## AlCl2I adsorbed on Al-terminated NiAl(100)
RPBE//rev-vdW-DF2 results
remark: the same calculation in rev-vdW-DF2 missed its lab check on binding energies; some starts fell apart, so it may be short-lived
harmonic free energy of adsorption at 10 Pa (200 °C): -0.65 eV
harmonic free energy of adsorption at 10 Pa (300 °C): -0.39 eV
harmonic free energy of adsorption at 10 Pa (400 °C): -0.13 eV

## Al(CH$_{3}$)$_{2}$F adsorbed on Al-terminated D023-ZrAl$_{3}$(110)
rev-vdW-DF2 results
remark: this method missed its lab check on binding energies; some starts fell apart, so it may be short-lived
harmonic free energy of adsorption at 10 Pa (200 °C): -0.13 eV
harmonic free energy of adsorption at 10 Pa (300 °C): 0.15 eV
harmonic free energy of adsorption at 10 Pa (400 °C): 0.43 eV